Simulation summary

| Crystal | Space group | Functional | Compression modulus [GPa] | measured |
|---|---|---|---|---|
| CsCl-type CsBr | Pm-3m | r²SCAN+rVV10 | 18 | bulk modulus 16 GPa (cubic, polycrystal, 293 K) |